Calculated properties

| Compound | Space group | Functional | Bulk modulus K [GPa] | observed |
|---|---|---|---|---|
| Ba3Ca2Au4Zn2 | P-3m1 | DFT (r2SCAN) | 36 | - |
| Cs4CaNi3F12 | R-3m | r2SCAN+U | 52 | - |
| Ca2Au4Al3Ge | P-4m2 | DFT (r2SCAN) | 87 | - |
| Ruddlesden-Popper Ba3Zr2S7 | P42/mnm | r2SCAN+rVV10 | 66 | - |
| angelellite (Fe4O3(AsO4)2) | - | r2SCAN+U | 131 | - |
| Y8Ge3SbTe4 | R-3m | r2SCAN+rVV10 | 66 | - |
| Mo4InGaC2 | P-6m2 | DFT (r2SCAN) | 194 | - |
| HfNb3Zn8 | P3m1 | DFT (r2SCAN) | 144 | - |
| Ti2NiB2 | Cmmm | DFT (r2SCAN) | 213 | - |
| divanadium nitride | Pbcn | DFT (r2SCAN) | 284 | - |
| In15SnO24 | C2 | DFT (r2SCAN) | 167 | - |
| SrSn4Se8 | R-3m | r2SCAN+rVV10 | 27 | - |
| MgPd6As4 | P-6m2 | DFT (r2SCAN) | 136 | - |
| Sc2GaSi | P21/m | DFT (r2SCAN) | 95 | - |
| Ba2Ir2In | C2/c | DFT (r2SCAN) | 61 | - |
| Ni2PtSn | P4/mmm | DFT (r2SCAN) | 198 | - |
| MgPd5S | P4/mmm | DFT (r2SCAN) | 149 | - |
| SrFe2C2 | I4/mmm | DFT (r2SCAN) | 104 | - |
| Rh4Zn3Si | I4/mmm | DFT (r2SCAN) | 213 | - |
| Bi2GeO5 | Cm | DFT (r2SCAN) | 46 | - |
| Rb2Li5B7O14 | Ama2 | DFT (r2SCAN) | 43 | - |
| Ca6MgNi | R-3m | DFT (r2SCAN) | 20 | - |
| Zn2InTaN4 | Pmn21 | DFT (r2SCAN) | 157 | - |
| tetragonal STO | I4/mcm | DFT (r2SCAN) | 187 | SrTiO3 (cubic perovskite, Pm-3m): bulk modulus 174.2 GPa (calculated from measured elastic constants) |